DFT results

Ni5Si3 (P63/mcm) by r2SCAN -> density 7.06 g/cm³, energy above competing phases 38 meV/atom, cohesive energy 5.12 eV/atom, states at Fermi level 0.38 per eV per atom
LaThPd6 (P4/mmm) by r2SCAN -> density 11.35 g/cm³, energy above competing phases -6 meV/atom, cohesive energy 5.22 eV/atom, states at Fermi level 0.14 per eV per atom
Ba15CaHf16O48 (Cm) by r2SCAN0 -> density 8.27 g/cm³, energy above competing phases 11 meV/atom
Ca2FeN2 (C2/m) by r2SCAN -> density 3.49 g/cm³, energy above competing phases -27 meV/atom, cohesive energy 4.58 eV/atom
RuB (P-6m2) by r2SCAN -> density 9.23 g/cm³, energy above competing phases -58 meV/atom, cohesive energy 6.58 eV/atom, states at Fermi level 0.25 per eV per atom
MgHgS2 (P-4m2) by r2SCAN+rVV10 -> density 5.01 g/cm³, energy above competing phases 57 meV/atom, cohesive energy 3.09 eV/atom
tetragonal hafnia by r2SCAN -> density 10.50 g/cm³, cohesive energy 7.77 eV/atom; vs experiment: HfO2 (phase not stated): density = 10.01 g/cm³, cohesive energy = 7.815 eV per atom (heats of formation)
NiOsSb4 (C2/m) by r2SCAN+rVV10 -> density 9.51 g/cm³, energy above competing phases 16 meV/atom, cohesive energy 4.24 eV/atom, states at Fermi level 0.32 per eV per atom
Ba3Ca2Si2N6 (C2/c) by r2SCAN -> density 4.69 g/cm³, energy above competing phases -35 meV/atom, cohesive energy 4.95 eV/atom
Tm3UPt12 (P4/mmm) by r2SCAN -> density 18.90 g/cm³, energy above competing phases 1 meV/atom, states at Fermi level 0.67 per eV per atom
Nb2PtAl3 (P63/mmc) by r2SCAN+rVV10 -> density 8.25 g/cm³, energy above competing phases -104 meV/atom, cohesive energy 5.91 eV/atom, states at Fermi level 0.22 per eV per atom
AgInTeSe (I212121) by r2SCAN+rVV10 -> density 5.86 g/cm³, energy above competing phases 11 meV/atom, cohesive energy 3.16 eV/atom